First-principles data

At the HSE06 with r²SCAN's spin-orbit shift level, monolayer InOCl stacked on monolayer BiClTe shows a theoretical band gap E$_{g}$ of the bottom layer of 1.54 eV and a theoretical band gap E$_{g}$ of the top layer of 4.25 eV.
At the DFT-r2SCAN level, Pd7AuAs2 (I4/mmm) shows an adhesion energy per unit area on MgO(001) from r2SCAN DFT of 0.93 J/m^2.
At the r²SCAN+rVV10 level, layered hexagonal MgMoN$_{2}$(0001) on top of orthorhombic OsP$_{2}$(001) shows a work of interfacial separation of 2.32 J/m^2, a closest atomic contact across the interface of 1.76 Å and an interface dipole Δ of -1.64 eV.
According to r²SCAN+rVV10, trigonal Ag$_{2}$F(01-11) on top of hexagonal ZnS(10-10) has a closest atomic contact across the interface of 1.96 Å and an interface dipole Δ of -0.678 eV.
At the r²SCAN+rVV10 with HSE06 band edges level, P4/mmm MnPt(001) on Aem2 Bi2TeO5(100) (remark: this method failed a lab check: a barrier's change between two metals on one substrate) shows an electron Schottky barrier of 1.76 eV and a hole Schottky barrier of 1.33 eV.
According to DFT-r2SCAN, a-SiO$_{2}$/(Sn,Li)O$_{x}$/a-HfO$_{2}$ (Sn:Li = 75:25 in the interlayer) (remark: a learned potential made the glass) has a V$_{t}$ shift of -0.307 V, an increase in stack thickness of 2.29 Å and an energy relative to the crystalline oxide, normalised per cation of 0.380 eV.
According to r²SCAN+rVV10 with HSE06 band edges, hexagonal WSe$_{2}$(0001) with a trigonal ZrSe$_{2}$(0001) overlayer has a valence-band offset (film minus the substrate) of -0.561 eV and a conduction-band offset (film minus the substrate) of -1.13 eV.
According to r²SCAN+rVV10, β-BiF$_{3}$(010) on top of orthorhombic YBO$_{3}$(100) has a work of interfacial separation of 1.53 J/m^2, a closest atomic contact across the interface of 2.19 Å and an interface dipole Δ of 1.87 eV.